Calculated properties

crystal, symmetry, system, functional, remark, result
Ba3ScSb3, P21/c, -, HSE06 with spin-orbit coupling, -, calculated band gap 1.55 eV
Ga2Te3, Imm2, -, r²SCAN, -, shear modulus 17 GPa; Young's modulus 42 GPa
KZrS2, R-3m, -, r2SCAN+rVV10, -, density 3.64 g/cm³; energy above competing phases -1 meV/atom; cohesive energy 5.05 eV/atom; states at Fermi level 0.40 per eV per atom
HfNb8Mo7O32, Fmm2, -, r2SCAN+U, -, formation energy -2.68 eV/atom
Ag2HgSiSe4, Pc, -, r2SCAN+rVV10, -, volume 25.3 Å³/atom
Fe2TiSi, Fm-3m, -, r2SCAN+rVV10, -, bulk modulus 256 GPa
YPdSi (021), Pmmn, -, "BEEF-vdW, on RPBE's structures", -, adsorption energy of O by BEEF-vdW -1.99 eV
BiMg2O4, P2221, (100) surface, r²SCAN, may be polar, surface energy 0.91 J/m2
Ca3ZnO, Pm-3m, -, r2SCAN+rVV10, -, net magnetic moment 0.00 μB/atom
Pb2As2Te5, P-3m1, "neutral As vacancy, As-rich", r2SCAN+rVV10, -, formation energy 0.55 eV
Ni6GeO8, Fm-3m, -, r2SCAN+U, -, volume 9.7 Å³/atom
Lu3Cu3Ga8 (001), Immm, -, the study of adsorption in HSE06+D4 (starting from r2SCAN's structures), -, adsorption energy of S by HSE06+D4 -2.61 eV
tetradymite (Bi14Te13S8), R-3, bromine at the sulfur position (BrS), a hydrogen-like model (on r2SCAN+rVV10's band mass), a hydrogen-like estimate, "defect's donor level by HSE06, below the conduction-band bottom 0.00 eV; defect's deepest level by HSE06, from the nearer band edge 0.00 eV"
BaCa2Pt, Cmcm, -, r2SCAN+rVV10, -, volume 34.5 Å³/atom
BaAg2SiS4, I222, -, r²SCAN, -, formation energy -1.07 eV/atom
BiGaTe, Pnma, -, r2SCAN+rVV10, -, net magnetic moment 0.00 μB/atom
Pb4P3 (0001), R-3m, -, r2SCAN+rVV10, -, surface energy 0.32 J/m2
MgB7, Imma, interstitial H, r²SCAN, -, volume that one added H atom takes up 3.9 Å³; change of the cell's net moment with one H atom added 0.00 μB
Ta4GaC3, P63/mmc, -, PBEsol, -, density 13.77 g/cm³; energy above competing phases -10 meV/atom; states at Fermi level 0.30 per eV per atom
Li2Ti4O7(OH), Pc, -, r²SCAN, -, density 3.65 g/cm³; cohesive energy 5.92 eV/atom
Mg(ClO4)2, P21/c, -, r2SCAN+rVV10, -, net magnetic moment 0.00 μB/atom
InAl2Sb3 (010), Cc, -, r2SCAN+rVV10, -, ionization energy 4.97 eV
MoSI, F-43m, -, HSE06, -, calculated band gap 1.71 eV
CeCoAl, C2/m, -, r²SCAN, -, formation energy -0.47 eV/atom